Computed values

[r2SCAN + a Boltzmann size-effect model] Al2 Ir1 Li1 (No. 225), (110) top surface, current along [1-10], single crystal with fully diffuse surfaces (remark: not checked against measurements; its bulk resistivity comes from a calculation that missed its lab check): thin-film resistivity at 295 K and 5 nm thickness = 16.1 micro-ohm cm, thin-film resistivity at 295 K and 10 nm thickness = 13.0 micro-ohm cm, thin-film resistivity at 295 K and 20 nm thickness = 11.3 micro-ohm cm
[r2SCAN + a Boltzmann size-effect model] Ca1 Cu2 Si2 (No. 139), (111) top surface, current along [1-10], single crystal with fully diffuse surfaces (remark: not checked against measurements; its bulk resistivity comes from a calculation that missed its lab check): thin-film resistivity at 295 K and 5 nm thickness = 21.6 micro-ohm cm, thin-film resistivity at 295 K and 10 nm thickness = 15.6 micro-ohm cm, thin-film resistivity at 295 K and 20 nm thickness = 12.4 micro-ohm cm
[r2SCAN + a Boltzmann size-effect model] C49 titanium disilicide (No. 63), (111) top surface, current in that plane and perpendicular to [10-1], single crystal with fully diffuse surfaces (remark: not checked against measurements; its bulk resistivity comes from a calculation that missed its lab check): thin-film resistivity at 295 K and 5 nm thickness = 83.1 micro-ohm cm, thin-film resistivity at 295 K and 10 nm thickness = 60.7 micro-ohm cm, thin-film resistivity at 295 K and 20 nm thickness = 48.3 micro-ohm cm
[RPBE + a Boltzmann size-effect model] Ag5 Ba1 (No. 191), averaged over orientations, single crystal with fully diffuse surfaces (remark: not checked against measurements; its bulk resistivity comes from a calculation that missed its lab check): thin-film resistivity at 295 K and 5 nm thickness = 46.0 micro-ohm cm, thin-film resistivity at 295 K and 10 nm thickness = 36.3 micro-ohm cm, thin-film resistivity at 295 K and 20 nm thickness = 31.2 micro-ohm cm, thin-film resistivity at 295 K and 50 nm thickness = 28.3 micro-ohm cm
[r2SCAN + a Boltzmann size-effect model] Li2MgIn (Fm-3m), (110) top surface, current in that plane and perpendicular to [1-10], single crystal with fully diffuse surfaces (remark: not checked against measurements; its bulk resistivity comes from a calculation that missed its lab check): thin-film resistivity at 295 K and 5 nm thickness = 17.2 micro-ohm cm, thin-film resistivity at 295 K and 10 nm thickness = 13.2 micro-ohm cm, thin-film resistivity at 295 K and 20 nm thickness = 11.0 micro-ohm cm
[r2SCAN + a Boltzmann size-effect model] Be2 Ta3 (No. 127), (111) top surface, current along [10-1], single crystal with fully diffuse surfaces (remark: not checked against measurements; its bulk resistivity comes from a calculation that missed its lab check; the phonons aren't converged): thin-film resistivity at 295 K and 5 nm thickness = 46.6 micro-ohm cm, thin-film resistivity at 295 K and 10 nm thickness = 40.4 micro-ohm cm, thin-film resistivity at 295 K and 20 nm thickness = 37.5 micro-ohm cm
[r2SCAN + a Boltzmann size-effect model] Ti2SnC MAX phase (P63/mmc), (10-10) top surface, current in that plane and perpendicular to [-12-10], single crystal with fully diffuse surfaces (remark: not checked against measurements; its bulk resistivity comes from a calculation that missed its lab check): thin-film resistivity at 295 K and 5 nm thickness = 40.3 micro-ohm cm, thin-film resistivity at 295 K and 10 nm thickness = 34.9 micro-ohm cm, thin-film resistivity at 295 K and 20 nm thickness = 31.4 micro-ohm cm
[r2SCAN + a Boltzmann size-effect model] Ga (Cmcm), (011) top surface, current along [100], single crystal with fully diffuse surfaces (remark: the lattice has imaginary phonons at 295 K in one or more functionals): thin-film resistivity at 295 K and 5 nm thickness = 18.8 micro-ohm cm, thin-film resistivity at 295 K and 10 nm thickness = 15.7 micro-ohm cm, thin-film resistivity at 295 K and 20 nm thickness = 14.0 micro-ohm cm